{"formula": "surface reaction IrH(PF3)4(a) → IrH(PF3)3(a) + PF3(a) over Si-terminated IrSi(011) (axes b < a < c)", "xc": "RPBE//rev-vdW-DF2", "transition-state energy referenced to the vapour-phase reactant [eV]": 1.13}
{"formula": "shorted parallel-plate capacitor made of (0001)-oriented WZ Ga0.67Sc0.33N and (111)-oriented, nitrogen-terminated ZrN electrodes", "case": "8 cation layers thick, ordered alloy with zigzag minority-cation chains, rocksalt ZrN strained to match the film, abrupt interfaces, single domain, layers numbered from the interface the polarization points away from", "xc": "r2SCAN+rVV10", "remark": "not checked against measurements; an electrode reconstructed", "mean Bader charge per cation in cation plane 7 [e]": 1.70, "mean Bader charge per cation in cation plane 8 [e]": 1.72}
{"formula": "aqueous conversion of [TaO(OH)3(H2O)2] and C6H15NO3 into [Ta(C6H12NO3)(OH)2] with elimination of 4 H2O", "case": "ligand, in any protonation state: triethanolamine", "xc": "ωB97M-V/SMD//B3LYP-D4 with 12 explicit outer waters plus a DLPNO-CCSD(T) correction found without them", "remark": "not checked against measurements, and ωB97M-V/SMD's mean absolute error on binding constants is 2.5 log units", "logarithmic equilibrium constant log K at 25 °C": 7.7}
{"formula": "single titanium adatom at an A-type step, with its square microfacet, on Au(111)", "xc": "DFT-PBEsol", "remark": "the same calculation in r2SCAN+rVV10 missed its lab check on barriers; the adatom is metastable, as it's lower once it enters or rearranges the surface; it may sink or react before it hops", "hopping activation energy on the upper side of the step, on the terrace [eV]": 0.066, "ledge diffusion barrier, hopping at the foot of the step [eV]": 0.629, "hopping barrier for interlayer transport down the step, measured from the upper-edge site [eV]": 0.697, "ΔE_ES for the hopping mechanism, E_TS(descent) − E_TS(terrace) [eV]": 0.631}
{"formula": "2-atom Mn cluster on TiN(111) terminated by a complete F layer at the positions of the next N layer", "case": "putative global minimum, unreacted with the surface", "xc": "RPBE", "remark": "the same calculation in r2SCAN+rVV10 missed its lab check; an idealized termination", "per-atom atomization energy of the supported cluster, to free atoms and the bare surface [eV]": 0.49}
{"formula": "Ir(111) with one fcc-bound O atom per four top-layer Ir atoms (2×2 periodicity)", "case": "C atom (bonded to 3 H and Si; one of 2 alike) of intact adsorbed SiMe2Cl2, adsorbed at an areal density of 0.98/nm²", "xc": "r2SCAN ΔSCF on r2SCAN+rVV10 geometries", "remark": "not checked against measurements; at best metastable, as a reacted form is lower", "core-level C 1s binding-energy shift (relative to C bonded to 3 H and Si in gaseous SiMe2Cl2, after adding the adsorbate-free surface's work function) [eV]": -0.76, "initial-state part of the C 1s shift (relative to C bonded to 3 H and Si in gaseous SiMe2Cl2, after adding the adsorbate-free surface's work function) [eV]": 0.77, "final-state (screening) part of the C 1s shift (relative to C bonded to 3 H and Si in gaseous SiMe2Cl2, after adding the adsorbate-free surface's work function) [eV]": -1.53}
{"formula": "aqueous cleavage of the Si-Si bond of Si(OH)3-SiH2BH3⁻ (a cluster model of boron-doped silicon) by water", "case": "3 additional explicit water molecules, pure water, direct pathway without an adduct, not the lowest path found", "xc": "LC-ωPBE-D3(BJ)/SMD//B3LYP-D4", "remark": "this method missed its lab check", "maximum Gibbs energy rise from the reactants or any minimum to a later transition state at 25 °C [kJ mol⁻¹]": 178.5}
{"formula": "Ni(Me-amd)2 adsorbed on Al/Ni-terminated NiAl(110) precovered with 2.4 Me-amd per nm²", "case": "1.64 nm² cell, Me-amd: N,N'-dimethylacetamidinate", "xc": "rev-vdW-DF2", "remark": "this method missed its lab check on clean surfaces; an adsorbed state may be short-lived; it binds differently on the clean surface", "adsorption energy relative to that on the clean surface (positive = destabilized) [eV]": 1.64}
{"formula": "zirconium orthosilicate", "sg": "I41/amd, tetragonal", "case": "La_Zr-P_Si, minimum-energy configuration at every charge state", "xc": "HSEsol", "remark": "not checked against measurements", "defect relaxation volume in charge state +1 at E_F = E_VBM [Å3]": 15.8, "Ω_rel for q = +1 with E_F at the conduction-band minimum [Å3]": 19.8}
{"formula": "amorphous 1:3:6 indium-gallium-zinc oxide", "case": "Zn atom (bonded to 4 O; 2.35 Å from the defect) at interstitial H (charge -1; as a hydroxyl; nearest metals Zn at 2.3 Å, Zn at 2.5 Å, Ga at 2.6 Å, Ga at 2.6 Å and Zn at 2.7 Å)", "xc": "DFT (r2SCAN)", "remark": "not checked against measurements; a learned potential made the glass; it may ionize in a larger cell; metals trap two of the electrons, and in HSE06 such forms are almost never as stable as charge +1; without the cell's charged background, about 0.2 eV higher per unit of positive charge; with the core hole its sign may differ", "ΔE_B(Zn 1s, initial state) with respect to the pristine-film Zn average [eV]": 0.00, "Zn 1s BE shift (initial state only, same atom, defective minus pristine) [eV]": 0.26}
{"formula": "α-cristobalite SiO2(101) surface with 4.9 single silanol groups per nm²", "case": "band of the O-H stretch of weakly hydrogen-bonded OH bonded to Si (the lower in wavenumber of 2 such; one mode per cell) at the reacting site after the step Sn-O-H* + HfCl4 → Sn-O-HfCl3* + HCl (earlier: SnCl4 binds at O-H and loses Cl as HCl, then H2O replaces the grafted group's Cl with OH, releasing HCl (three times)), slab model with a cell area of 1.6 nm²", "xc": "r2SCAN+rVV10", "remark": "such values missed their lab check in r2SCAN+rVV10; the product may have lower forms", "harmonic frequency ω [cm⁻¹]": 3699, "harmonic freq. (deuterated, H → D) [cm⁻¹]": 2694}
{"formula": "amorphous InGaZnO4 with a surface OH density of 6.9 nm⁻²", "case": "band of the O-H stretch of weakly hydrogen-bonded OH bonded to Ga and W (one mode per cell) at the reacting site after the step O-H* + WF6 → O-WF5* + HF, slab model with a cell area of 1.2 nm²", "xc": "r2SCAN+rVV10", "remark": "not checked against measurements; one small patch, and a learned potential made the glass; the product may have lower forms", "integrated IR absorption intensity per cell, polarised along the surface normal [km/mol]": 84}
{"formula": "Y–O bond cleavage in Y(OH)2(H2O)-OY(OH)2(H2O) (a cluster model of Y2O3) by H2O2 in aqueous solution with the reagent's O–O bond left intact", "case": "3 additional explicit H₂O, etchant at 1 mol L⁻¹, path starting with binding of the new group at the metal center", "xc": "ωB97M-V/C-PCM//B3LYP-D4", "remark": "this method missed its lab check; the change with temperature is unreliable; the metal has fewer neighbors than in many solids, so may react far more easily than its film; the metal may hold too few waters; ωB97M-V's barriers on metals are below measured ones; forms with a further bridge, which can be much lower, were left out", "log10(k_Eyring/s⁻¹) per bond at 80 °C with 1 mol/L etchant": 3.6}
{"formula": "hafnon (hafnium orthosilicate)", "case": "La_Hf-H_i, charge -1, spin 1/2, about C1 symmetry, nucleus: La with 8 O at 2.31 to 2.50 Å and 1 H at 2.62 Å, part of the defect, 2.62 Å from the atom with the most spin", "xc": "hybrid DFT (HSE06)", "remark": "this charge is never the stable one", "Voronoi spin population of the atom [electrons]": -0.003, "p-orbital spin population in the atom's PAW sphere [electrons]": -0.001, "integrated d spin density inside the atomic PAW sphere [electrons]": -0.002}
{"formula": "amorphous 3:2:1 indium-gallium-zinc oxide", "case": "Ga atom (bonded to 5 O at 1.90 to 2.00 Å), pristine, quenched model 3", "xc": "HSE06 on r2SCAN geometries", "remark": "such values missed their lab check; a learned potential made the glass", "⁷¹Ga QCC (C_Q) [MHz]": 20.4}
{"formula": "Ho-doped tetragonal (P42/nmc) HfO2 with Ho on 6.25% of cation sites and compensating vacancies on 1.56% of O sites", "case": "unstressed, disorder represented by a single Hf30Ho2O63 quasirandom cell", "xc": "r2SCAN+rVV10", "remark": "this method missed its lab check; linear only in small fields; functionals disagree widely", "direction-averaged clamped-strain static permittivity": 58.3, "smallest principal value of ε_r^S (static)": 20.0, "intermediate principal static dielectric constant (strain-clamped)": 73.5, "highest principal component of the static clamped-strain permittivity": 81.4}
{"formula": "gallium antimonide-I", "case": "Co_Ga, charge state -1, 3 unpaired electrons", "xc": "DFT (r2SCAN)", "minimum principal value of the onsite force-constant tensor Φ_ii of the cobalt atom [eV/Å²]": 8.3, "on-site force constant of Co along the intermediate principal axis [eV/Å²]": 8.5, "largest eigenvalue of the on-site force-constant matrix of Co [eV/Å²]": 8.5}
{"formula": "hexagonal gallium(III) nitride", "case": "Mg_Ga-Mn_Ga, charge -1, spin 2, about Cs symmetry, nucleus: Mg with 4 N at 2.03 to 2.09 Å, part of the defect, 3.13 Å from the atom with the most spin", "xc": "r2SCAN on HSE06 geometries", "Voronoi spin population of the atom [electrons]": 0.002}
{"formula": "tungsten mononitride", "sg": "Pm-3m, cubic", "case": "Sb_N", "xc": "DFT (r2SCAN)", "remark": "not checked against measurements", "defect formation energy of dissolved Sb, chemical potentials set by bulk Sb and N2 [eV]": 7.49}
{"formula": "trinickel silicide", "sg": "Pm-3m, cubic", "case": "Br bound to the Si vacancy, Br in 12-fold Ni coordination", "xc": "DFT (r2SCAN)", "remark": "not checked against measurements; the small cell strains the interstitial, raising its energy", "vacancy trapping energy of interstitial bromine neglecting zero-point energy (positive when trapping is favorable) [eV]": 6.63, "ZPE-corrected binding energy of interstitial bromine to the vacancy (positive for attraction) [eV]": 6.64}
{"formula": "clean c-TaN(100) with a distorted structure", "case": "S atom (bonded to 2 C, and to Ta of the surface) of intact adsorbed thiophene, adsorbed at an areal density of 0.65/nm²", "xc": "RPBE ΔSCF on r2SCAN+rVV10 geometries", "remark": "not checked against measurements; the thin slab distorts; the surface is metastable, as it has a lower form; the slab is probably too thin, so it may be 0.4 eV off", "core-level S 2p3/2 binding-energy shift (relative to S bonded to 2 C in gaseous thiophene, after adding the adsorbate-free surface's work function) [eV]": -3.20}
{"formula": "Ge(100)-(2×1), with one H on each dimer atom", "case": "band of the antisymmetric Hf-N stretch of N bonded to two C and Hf (mixed with the rock of CH3 bonded to N; symmetric N-C stretch of CH3 bonded to N; 2 modes per cell) at the reacting site after the step Ge-H* + Hf(NMe2)4 → Ge-Hf(NMe2)3* + HNMe2, 1.3 nm² cell", "xc": "DFT-PBEsol", "remark": "not checked against measurements; the product may have lower forms", "integrated IR absorption intensity per cell, polarised along the surface normal [km/mol]": 0.6}
{"formula": "fluorinated monoclinic HfO2(-111), with 18.3 F per nm²", "case": "one impact of a neutral 25 eV Ar atom, incident at 55° from the normal, on a line that passes 1.85 Å from F 1.2 Å above the top and 0.91 Å from F 0.9 Å above the top, slab at 0 K, at the moment of the greatest force on the projectile", "xc": "r2SCAN+rVV10 on r2SCAN geometries", "remark": "not checked against measurements; one trajectory, not a mean", "E_pot relative to the resting slab plus the isolated projectile [eV]": 11.02}
{"formula": "bare Si(100), with buckled dimers (p(2×2))", "case": "reaction SiH2(NHtBu)2 → SiH2(NHtBu)* + NHtBu* (dissociative adsorption), 1.18 nm² cell", "xc": "RPBE//r2SCAN+rVV10", "remark": "r2SCAN+rVV10 missed its lab check on barriers; crowded by its periodic images", "E_a (from the adsorbed state) [eV]": -0.17, "transition-state energy relative to the separated reactants [eV]": 0.24, "barrier ΔE‡ to the back reaction [eV]": 1.20, "overall E_a (max. rise from any state to a later state) [eV]": 0.40}
{"formula": "palladium silicide", "sg": "P-62m, hexagonal", "case": "Ag dissolved, chemical potentials bounded by the elemental phases or spontaneous vacancy formation, competing compounds not considered", "xc": "optB86b-vdW on r2SCAN geometries", "remark": "not checked against measurements; this route is in doubt", "Pd-rich equilibrium activation enthalpy of interstitial diffusion, with its most stable site as the zero of energy [eV]": 4.42, "Si-rich equilibrium activation enthalpy of interstitial diffusion, with its most stable site as the zero of energy [eV]": 4.41}
{"formula": "GaP(110), otherwise clean", "case": "reaction PH3(g) + CH3* → PH2* + CH4(g) (exchange with a surface group; the molecule's H atom bonds to the surface group's C atom, and the rest of the molecule stays on the surface) at a surface Ga atom, a neighbouring P is H-terminated, 1.25 nm² supercell", "xc": "transition-state theory on r2SCAN+rVV10", "remark": "not checked against measurements", "log10(r/s⁻¹) per free site from the gas at 1 Torr and 400 °C": -0.1, "log10(r/s⁻¹) per free site from the gas at 1 Torr and 550 °C": 0.2, "log10(r/s⁻¹) per free site from the gas at 1 Torr and 700 °C": 0.5, "decadic logarithm of the unimolecular rate constant (s⁻¹) for reaction of the adsorbed complex at 400 °C": 3.9, "decadic logarithm of the unimolecular rate constant (s⁻¹) for reaction of the adsorbed complex at 550 °C": 5.3, "decadic logarithm of the unimolecular rate constant (s⁻¹) for reaction of the adsorbed complex at 700 °C": 6.3}
{"formula": "amorphous In-Ga-Zn oxide (In:Ga:Zn = 2:1:1)", "case": "O atom (bonded to 3 In and 1 Zn; 3.08 Å from the defect) at interstitial H (charge -1; as H on metal; nearest metals In at 1.8 Å, In at 2.7 Å, Zn at 2.8 Å, Zn at 2.9 Å and Zn at 3.5 Å)", "xc": "DFT (r2SCAN)", "remark": "such values missed their lab check; a learned potential made the glass; usually not the lowest form at this charge", "¹⁷O quadrupolar coupling constant C_Q [MHz]": -1.41, "EFG asymmetry parameter η": 0.61}
{"formula": "SiO2/Si0.5Ge0.5(001) strained to Si", "case": "Si atom (bonded to 2 Si at 2.31 to 2.34 Å and 1 Ge at 2.44 Å; 0.0 Å from the defect's centre; 0.7 Å into the Si0.5Ge0.5 from the interface) at a Si dangling bond (backed by two Si and one Ge, a centre of the Pb family) (charge -1; 0.7 Å into the Si0.5Ge0.5 from the interface) in a stack", "xc": "r2SCAN ΔSCF on HSE06 geometries", "remark": "atoms' shifts narrowly missed their lab check; one small model of the interface; the alloy is an ordered stand-in; the frozen core made Si's shifts 12% too large in test molecules", "Si 2p XPS chemical shift relative to the average binding energy inside defect-free Si0.5Ge0.5 [eV]": -1.41}
{"formula": "a-Al2O3 (7.2 OH/nm²)", "case": "C atom (bonded to 3 H and C; one of 8 alike) of intact adsorbed Hf(OiPr)4, adsorbed at an areal density of 0.45/nm²", "xc": "r2SCAN+rVV10", "remark": "one small patch, and a learned potential made the glass; the surface is metastable, as it has a lower form", "carbon–hydrogen bond length [angstrom]": 1.09, "d(C–C) [angstrom]": 1.52, "height above the topmost non-hydrogen atom of the adsorbate-free surface [angstrom]": 1.0}
{"formula": "rutile stannic oxide", "sg": "P42/mnm, tetragonal", "case": "In_Sn, spin state with total moment 1 μB for defect charge 0 and 0 μB for defect charge -1", "xc": "HSE06 + one-dimensional multiphonon theory", "remark": "other routes probably dominate; such values missed their lab check badly, and real capture can be far faster", "direct nonradiative multiphonon electron capture cross section at T = 300 K, initial charge state 0 [cm²]": 2.4e-22, "direct nonradiative multiphonon electron capture cross section at T = 150 K, initial charge state 0 [cm²]": 3.8e-23, "direct nonradiative multiphonon electron capture cross section at T = 450 K, initial charge state 0 [cm²]": 8.5e-22, "nonradiative electron capture coefficient at 300 K, direct multiphonon emission, for a center initially in charge state 0 [cm³/s]": 5.8e-15, "thermal activation energy of σ_n near 300 K, electron capture at q = 0 [eV]": 0.08}
{"formula": "clean rutile GeO2(110) surface", "case": "etch step CH3Cl(g) → CH3 (on 1 O) + Cl (on 1 Ge) (CH3Cl breaking its C-Cl bond), lateral cell size: 1.07 nm²", "xc": "HSE06-D3(BJ)//r2SCAN+rVV10", "remark": "sensitive to the slab's thickness", "theoretical gap between the highest occupied and lowest unoccupied levels of the thin slab before reaction, including surface states [eV]": 3.49, "highest occupied level of the slab relative to the vacuum level before reaction [eV]": -9.17, "E_LUMO − E_vac of the slab before reaction [eV]": -5.68, "theoretical electronic band gap of the thin slab in the transition structure, with surface states included [eV]": 3.35, "theoretical bandgap of the thin slab with surface states in the adsorbed-product configuration [eV]": 3.33}
{"formula": "indium(III) arsenide", "sg": "F-43m, cubic", "case": "relaxed [111] tensile loading at a fixed hydrostatic pressure of −2 GPa, stress and strain measured from equilibrium at that pressure", "xc": "DFT (r2SCAN)", "interatomic distance of the most elongated In-As neighbor pair at 12.5% strain in tension [angstrom]": 2.970, "interatomic distance of the most elongated In-As neighbor pair at 14.1% strain in tension [angstrom]": 3.036, "interatomic distance of the most elongated In-As neighbor pair at 15% strain in tension [angstrom]": 3.073, "interatomic distance of the most elongated In-As neighbor pair at 16.2% strain in tension [angstrom]": 3.137, "interatomic distance of the most elongated In-As neighbor pair at 17.5% strain in tension [angstrom]": 3.202}